DFT results

Pca2_1 ZrO$_2$ (101) slab in vacuum (8 cation layers), spontaneous polarization along c, positive termination gains 1 F⁻ and negative termination gains 1 H⁺, both per 37 Å² by HSE06 on r2SCAN+rVV10 geometries (remark: not checked against measurements; sensitive to the arrangement of H; the k-mesh can miss a band edge) → ionization energy at the positive polar face 7.53 eV, ionisation energy I of the surface with negative bound charge 6.78 eV, electron affinity E$_{vac}$ − E$_C$ on the side with positive bound polarization charge 2.37 eV, depth of the conduction band minimum below the vacuum level of the negative polar face 1.62 eV, calculated electronic band gap (counting any surface states) 5.16 eV